Calculated properties

Compound; Symmetry; System; Method; Remark; Result
Ge5Si2; #44; neutral Ge vacancy defect (site 6 of 6), 28-atom cell; hybrid DFT (HSE06); -; calculated gap between the highest occupied and lowest unoccupied levels 0.000 eV
intermetallic Co3Pt4Ni2; #12; -; HISS; -; calculated band-gap energy 0.00 eV
RbK2P (rubidium potassium phosphide); #225; (110) slab, 16.8 Å film; HISS; -; calculated band-gap energy 0.92 eV
BeTl2GeTe4; #121; -; DFT-LDA; doubtful: it includes the strain energy of another functional's geometry; formation energy -0.15 eV atom⁻¹